DFT results

Q: What does rev-vdW-DF2 give for Ti_6 on graphene (lowest form found, unreacted with the surface) (remark: the same calculation in r2SCAN+rVV10 missed its lab check)?
A: The cluster binding energy per atom vs. separated adatoms on the surface (positive = bound) is 1.78 eV, the ΔE for detaching one adatom to infinite separation on the surface is 2.35 eV, the E/atom above the bulk metal is 1.83 eV, the Eb = (E_slab + n E_atom − E_cluster/slab)/n is 3.56 eV, the fragmentation energy into adsorbed clusters of 4 and 2 atoms is 2.54 eV and the fragmentation energy into adsorbed clusters of 3 and 3 atoms is 2.47 eV.